Computed values

| Formula | Space group | System | Functional | Remark | Result |
|---|---|---|---|---|---|
| GaAs | F-43m, cubic | periodically ordered alloy containing 1 Y_Ga per 8 Ga lattice sites, neutral Ga<sub>7</sub>YAs<sub>8</sub> supercell, space group F-43m, uniaxial tension along [111], all other stress components relaxed | RPBE | - | true tensile stress σ at ε = 1% 0.74 GPa; true tensile stress σ at ε = 2.5% 1.85 GPa; true tensile stress σ at ε = 5% 3.56 GPa; true tensile stress σ at ε = 7.5% 5.02 GPa; true tensile stress σ at ε = 10% 6.01 GPa; true tensile stress σ at ε = 11.2% 6.20 GPa |
| RhSi | Pnma | (111) surface, outer planes as cut: Rh/Si2/Rh/Si at depths of 0.0/0.1/0.3/0.4 Å, axes: 5.6 × 3.1 × 6.4 Å | r²SCAN+rVV10//rev-vdW-DF2 | not checked against measurements | work function Φ 4.9 eV |
| amorphous phase of In-Ga-Zn-O with 1:3:2 cation stoichiometry | - | O atom (bonded to 1 In, 2 Ga and 1 Zn; 2.80 Å from the defect) at interstitial H (charge +1; as a hydroxyl; nearest metals Zn at 2.4 Å, Zn at 2.5 Å, Ga at 2.6 Å, Zn at 2.7 Å and In at 2.7 Å) | LAK on r²SCAN geometries | such values missed their lab check; a learned potential made the glass | ¹⁷O C_Q 2.40 MHz |
| Ruddlesden-Popper Sr4Ti3O10 | - | (001) film at 0% biaxial strain, space group Cmce, the ideal Ruddlesden-Popper cell's axes a ≤ b, single domain at 0 K and fixed strain | r²SCAN+rVV10 with PBEsol's Born charges and ε∞ | this method missed its lab check; its symmetry isn't settled | out-of-plane differential permittivity averaged over fields from −1 to +1 MV/cm 37.8; P<sub>ind</sub> normal to the film (E = 1 MV/cm) 3.25 μC/cm2; stored energy density at an out-of-plane field of 1 MV/cm 1.62 J/cm³ |
| Sn in place of one Si atom 0.6 Å below the Co/Si-terminated CoSi(100) surface | - | Sn relaxes off the site | BEEF-vdW on rescaled rev-vdW-DF2 geometries | the same calculation in rev-vdW-DF2 missed its lab check on pure metals; the clean slab may be magnetic | substitutional defect formation energy with chemical potentials from solid α-Sn and solid Si 0.96 eV |
| a-TiO<sub>2</sub> slab with 4.1 surface OH per nm² | - | reaction O-H* + Ru(tmm)(CO)3 → O-Ru(CO)3(tmm·H)* (Ru(tmm)(CO)3 = tricarbonyl(trimethylenemethane)ruthenium) at a full inhibitor layer of aniline (bound by aniline + OH* → C6H6N* + H2O; 2.7 per nm²), less one molecule per cell,, lateral cell area: 1.46 nm² | optB88-vdW//r²SCAN+rVV10 | not checked against measurements; an unconfirmed saddle; one patch of a glass that a learned potential made | energy of the transition state with respect to the separated reactants 0.15 eV; ΔE‡ (from the adsorbed state) 1.06 eV; shift of the transition-state energy by the inhibitor, inhibited less uninhibited surface, each at its best site 0.05 eV |
| cubic SiC (3C, F-43m) doped with 7.6×10²⁰ cm⁻³ As (1.56% of the C sites) | - | periodic neutral impurities, r2SCAN lattice of the undoped host, spin-orbit coupling neglected | LAK on r²SCAN geometries | the same calculation in HSE06 missed its lab check | electron effective mass from the plasma frequency 0.348 m0; unscreened plasma energy ħω_p 1.73 eV |
| Hf<sub>0.5</sub>Zr<sub>0.5</sub>O<sub>2</sub> (polar orthorhombic Pca2₁) doped with Gd on 6.25% of the cation sublattice and charge-balanced by vacancies on 1.56% of O sites | - | (001) thin film under 0% biaxial strain, one quasirandom Hf<sub>15</sub>Zr<sub>15</sub>Gd<sub>2</sub>O<sub>63</sub> supercell | r²SCAN+rVV10 | not checked against measurements; 4f levels left out | calculated band-gap energy (counting any defect levels) 3.8 eV |
| initially bare TiN(100), then modified (N replaced by 3 Cl: 1.4 per nm²) | - | recoil ejection of Cl from the surface, PKA: outermost Cl with 1 Cl–Ti bond to the surface, E<sub>PKA</sub> = 4.37 eV, direction: outward normal, cell: 0.71 nm², temperature: 0 K, one trajectory | r²SCAN molecular dynamics | the fragment may still share charge with the slab where its flight was stopped | F<sub>restoring</sub> on Cl at t = 10.64 fs 2.06 eV/Å; F<sub>restoring</sub> on Cl at t = 23.6 fs 1.79 eV/Å; F<sub>restoring</sub> on Cl at t = 39.05 fs 1.15 eV/Å; F<sub>restoring</sub> on Cl at t = 55.89 fs 0.62 eV/Å; F<sub>restoring</sub> on Cl at t = 72.73 fs 0.32 eV/Å |
| Rh(CH<sub>2</sub>CHCH<sub>2</sub>)(CH<sub>2</sub>CHCH) on the (211) surface of rhodium | - | - | rev-vdW-DF2 | - | d<sub>min</sub>(Rh_ads-Rh_surf) 2.63 Å; shortest interfacial C–Rh bond, adsorbate C to surface Rh 2.08 Å; shortest interfacial H–Rh bond, adsorbate H to surface Rh 1.96 Å; longest intra-adsorbate Rh-C bond length 2.24 Å; maximum C–C bond distance in the adsorbate 1.47 Å; adsorbate C–H bond length 1.14 Å |
| NaIrO<sub>3</sub> | Cmcm, orthorhombic | r2SCAN cell and atomic positions, with b > c > a | HSE06 + Boltzmann transport with a constant mean free path | not checked against measurements | three-axis-averaged transverse orbital Δρ/ρ(0) at Bℓ = 100 T nm (ℓ the mean free path) 1.3 %; three-axis-averaged transverse orbital Δρ/ρ(0) at Bℓ = 1000 T nm (ℓ the mean free path) 28 %; longitudinal orbital MR (three-axis average, field × mean free path = 100 T nm) 0.50 %; longitudinal orbital MR (three-axis average, field × mean free path = 1000 T nm) 13 % |
| subsurface interstitial O under the Ru/Si-terminated CsCl-type RuSi(110) surface | - | O areal density 1.4 nm⁻², energetically preferred site between 2.15 and 4.3 Å deep | rev-vdW-DF2 | - | O height above the topmost atoms of the clean surface -3.04 Å; O–Si nearest-neighbour distance 1.78 Å; O–Ru nearest-neighbour distance 2.02 Å; Bader net atomic charge Q(O) -1.48 e |
| Al | Fm-3m, cubic | defect pair of ruthenium and off-center fluorine, each replacing one aluminum atom,, 108-site supercell, pair separation 3.37 Å, lattice-site separation 3.99 Å, 2 common host neighbors, F coordinated by 3 Al | RPBE on rescaled r²SCAN geometries | the same calculation in r2SCAN missed its lab check on indium's pairs in Cu and Ag; takes r2SCAN's k-mesh correction, which is too large for this functional; may include binding to the vacancy beside F; may not be converged with the k-mesh | binding energy (positive for attraction) 0.186 eV |
| layered hexagonal AlN doped with 33.3 cat% In, held flat | - | stress-free, Al<sub>32</sub>In<sub>16</sub>N<sub>48</sub> SQS supercell, one configuration | r²SCAN+rVV10 | not checked against measurements | energy difference from the wurtzite phase, E − E<sub>wurtzite</sub> 346.7 meV per formula unit |
| the aqueous reaction H2O + H10OSi5 (SMILES O[SiH]1[SiH2][SiH2][SiH2][SiH2]1) → SiH(OH)2(SiH2SiH2SiH2SiH3) | - | undissociated molecules at 1 mol/L in pure water, no explicit solvent | DLPNO-CCSD(T)/CBS//B3LYP-D4 plus ωB97M-V/SMD solvation | checked against only a few measurements | change in Gibbs energy on reaction at 25 °C -82.4 kJ mol⁻¹ |
| single V adatom on free-standing pristine graphene | - | - | r²SCAN+rVV10 | this method missed its lab check | binding energy at the most stable site, relative to the free atom (positive = bound) 1.08 eV; energy at the top of the pass-through barrier, relative to the atom far from the sheet 5.63 eV; ΔE at the most stable site vs. bulk V 3.83 eV; saddle-point energy for V permeation through the sheet, relative to bulk V 10.54 eV |